Simulation summary

* RuO2 (P42/mnm), rutile-type structure, in tension along [100], other stresses relaxed: PBEsol true stress at 1% elongation 0.84 GPa, true stress at 2.5% elongation 2.33 GPa, true stress at 5% elongation 5.39 GPa, true stress at 7.5% elongation 9.36 GPa, true stress at 10% elongation 14.2 GPa, true stress at 12.5% elongation 19.6 GPa
* Cl on O's site in amorphous In-Ga-Zn oxide (In:Ga:Zn = 2:1:1), at an O site originally bonded to In at 2.02 Å, In at 2.06 Å, In at 2.12 Å: r²SCAN (remark: a learned potential made the glass; not checked against measurements; one site in one model) Fermi level, counted upwards from the conduction band minimum, at which the ion takes two electrons and parts into a neutral O vacancy and a distant ion (charge +1) 0.43 eV
* TiSi (Pnma), unsupported (010) film with a thickness of 1.45 nm, made, 8 atomic layers thick, [001] transport direction, T = 300 K: PBEsol on rescaled r²SCAN geometries (remark: not checked against measurements) G$_{ball}$/W (ΔE$_{F}$ = -0.2 eV) 4.68 G₀/nm, G$_{ball}$/W (ΔE$_{F}$ = -0.1 eV) 3.61 G₀/nm, G$_{ball}$/W (ΔE$_{F}$ = +0.1 eV) 6.12 G₀/nm, G$_{ball}$/W (ΔE$_{F}$ = +0.2 eV) 7.59 G₀/nm
* pristine GaN(10-10), ordered monolayer of the carboxylic acid C13H26O2 (R-COOH → RCOO* + H*, R = dodecyl, H* on a surface anion), 2.43 × 10¹⁴ molecules/cm², 2 per cell: rev-vdW-DF2 (remark: this kind of calculation missed its lab check; such tilts were far too large) mean polar angle of the tail axes w.r.t. the surface normal 66.5 °
* MoC (P-6m2), In migration by the vacancy mechanism, on Mo's site, paired with a vacancy of Mo: PBEsol on r²SCAN geometries (remark: not checked against measurements; the host rearranges differently round the pair and the lone vacancy) binding energy of the solute–vacancy pair (positive values mean binding) 1.16 eV
* Sc in place of one Mo atom in the top plane of the Mo(100) surface: BEEF-vdW on rescaled rev-vdW-DF2 geometries (remark: the same calculation in rev-vdW-DF2 missed its lab check on pure metals; run without spin, though it may be magnetic) Sc_Mo defect formation energy with chemical potentials from solid Sc and solid Mo -1.67 eV, solute segregation energy (zero at the corresponding site 4.6 Å deep, negative where this site is more stable) -2.02 eV
* Al(111) (clean surface), N atom (bonded to 2 C and Zr, and to Al of the surface; one of 2 alike) of intact adsorbed Zr(NMe2)4, surface coverage 0.91 nm⁻²: PBEsol ΔSCF on r²SCAN+rVV10 geometries (remark: not checked against measurements) N 1s binding energy plus the adsorbate-free surface's work function, minus the 1s binding energy of N bonded to 2 C and Zr in gas-phase Zr(NMe2)4 -0.14 eV
* bare (0001) face of beta-Si$_{3}$N$_{4}$, Si atom (in H6NSi3; bonded to 2 H and N, and to N of the surface; Si-N 1.76 Å, Si-surface N 1.78 Å; one of 2 alike) of reacted trisilylamine (split into H6NSi3 (on N and Si) and 3 × H (on Si)), surface coverage 0.67 nm⁻²: PBEsol ΔSCF on r²SCAN+rVV10 geometries (remark: its lab check passed, but had no case like this; the surface is metastable, as it has a lower form; other products may be lower) binding energy E$_{b}$ of the silicon 2p3/2 level with respect to the vacuum level of the surface without adsorbates (calibrated to one measured line) 107.33 eV, XPS chemical shift of Si 2p3/2 from the substrate component 0.60 eV
* bond scission of adsorbed C$_{2}$H$_{5}$ that gives C$_{2}$H$_{4}$* and H* on iridium (100): harmonic transition-state theory on RPBE//rev-vdW-DF2 log10 of the forward rate constant in s⁻¹ at 200 °C 9.1, log10 of the forward rate constant in s⁻¹ at 300 °C 9.6, log10 of the forward rate constant in s⁻¹ at 400 °C 10.0, log10 of the reverse rate constant in s⁻¹ at 300 °C, per site at unit coverages 5.8
* glassy Si$_{4}$O$_{5}$N$_{2}$, reaction Si-N + HCl → Si-Cl + H-N of one molecule with one Si-N bond, at the bond with the most stable TS found: r²SCAN+rVV10 (remark: barely checked against measurements; a learned potential made the glass; probably about 0.2 eV too low, to judge by coupled cluster on molecules; the attacked bond doesn't fully break) E$_{a}$ (from the molecule's lowest state next to the bond) 0.04 eV
* HfO$_{2}$ (Pca2$_{1}$), polar o-phase (b < c < a setting), uniaxial tensile stress along [100], lateral stresses relaxed: RPBE (remark: past the peak, where the crystal may have given way) true stress at 2.5% elongation 2.58 GPa
* non-crystalline Ga-Zn oxide of metal composition Ga:Zn = 1:5, O atom (bonded to 1 Ga and 3 Zn; 3.87 Å from the defect) at an O vacancy holding one H (charge +1; as H on metal; the missing O was bonded to 1 Ga and 3 Zn; nearest metals Zn at 1.9 Å, Ga at 2.0 Å, Zn at 2.0 Å, Zn at 2.4 Å and Zn at 3.1 Å): LAK on r²SCAN geometries (remark: such values missed their lab check; a learned potential made the glass) ¹⁷O quadrupolar coupling constant C_Q 2.74 MHz